DFT results

Q: What does r2SCAN give for interstitial nitrogen in zinc-blende gallium monoarsenide (in its lowest form at each charge)?
A: The (0/-1) defect level above the top of the valence band is 0.71 eV, the pressure coefficient of the (0/-1) charge transition level with respect to the valence band edge is -2 meV/GPa and the pressure dependence of the (0/-1) level depth below E_C, d(E_C − E_T)/dP is 113 meV/GPa.

Q: What does r2SCAN+rVV10 give for the band of the antisymmetric Al-O stretch of O bonded to three Al and Hf (mixed with the symmetric Hf-O stretch of O bonded to three Al and Hf; Al-O stretch of O bonded to three Al and Hf; one mode per cell) at the reacting site after the step HfCl4 → HfCl3* + Cl* on bare (0001) surface of α-Al₂O₃ (1.4 nm² cell) (remark: other bonds also changed, which the equation doesn't show; the product may have lower forms)?
A: The d_avg of the bonds involved in the stretching mode is 1.805 Å, the interatomic force constant along the bond axis, from the Cartesian Hessian is 10.9 eV/Å² and the relative contribution of the named vibration to the band is 49 %.